Crystal & Symmetry & Theory & Calculated density [g cm⁻³] & Signed distance to the hull of all other phases (positive above) [meV atom⁻¹] & E$_{coh}$ per atom [eV/atom] \\
\hline
RbTlSe$_{2}$ & I4/mcm, #140 & r2SCAN+rVV10 & 6.10 & -49 & 2.96 \\